Crystal  Symmetry  Case  Theory  Result
VNbN2  P3m1  (11-20) surface, 6.2 Å film  PET-OMat-S (machine-learned potential)  γ_surf 1.28 J m-2
BaAl4  I4/mmm  Ge substituting for Al (5-fold site), under +1.5% of biaxial strain in the (001) plane, 1 in 20  LDA  substitutional energy -0.34 eV
In  P63/mmc  (10-10) surface, 8.7 Å film  PBE  DOS within ~0.2 eV of E_F 0.491 states/eV per atom
LaNiBN  P4/nmm  -  PBE  DOS within ~0.2 eV of E_F 0.449 states/eV per atom
orthorhombic Si4CGe3  Amm2, no. 38  neutral interstitial Ge (Ge_i), 32-atom cell, from the pure elements  PBEsol  E_form 0.13 eV
NbSSe  R3m  -  PBE+D3(BJ)  lattice parameter along the a axis 3.360 Å; c lattice constant 18.12 Å; mass density 5.737 g/cm³; average distance from each atom to its closest neighbor 2.505 Å; mean interlayer distance 6.039 Å
CsCl-type AlPd  -  (1 1 0) surface, 6.5 Å film  MEAM (force field)  γ_surf 1.48 J m-2
monoclinic As2Te3  -  2D sheet, 2 layers  PBE+D3(BJ)  energy of cleavage 0.60 J m-2
ZrSi2  -  (001) film, about 9 Å thick, with Ti for the outermost Zr  PBEsol  calculated energy gap 0.00 eV
monoclinic Sc2MgGeO6  P21/c, no. 14  O-site F (F_O) (site 1 of 3), 1 in 24  HSE06  calculated widest gap in the density of states around E_F 3.921 eV; calculated energy gap between occupied and unoccupied states 1.637 eV; total spin magnetic moment of the cell 1 Bohr magnetons; maximum local spin moment 0.131 Bohr magnetons
SnSi7C6Ge2  Pm  -  r2SCAN  DOS within ~0.4 eV of E_F 0.095 states/eV per atom
tetragonal Fe-Co-Ni compound Fe2Co3Ni3  P-4m2, no. 115  -  PBE  DOS within ~0.4 eV of E_F 0.860 states/eV per atom; spin polarization near the Fermi level -42.65 %; maximum local spin moment 2.727 Bohr magnetons